DFT results

PBEsol on HSE06 geometries gives the V_Ga–O_N pair in wurtzite gallium mononitride [P6₃mc] (charge 0, spin 1, about Cs symmetry, nucleus: Ga with 4 N at 1.87 to 1.99 Å, 3.3 Å from the atom with the most spin, mean of 2 alike) (remark: the ground state is unsure) a ⁶⁹Ga quadrupole coupling constant of -20.7 MHz and a net unpaired spin inside the atomic Voronoi polyhedron of 0.001 electrons.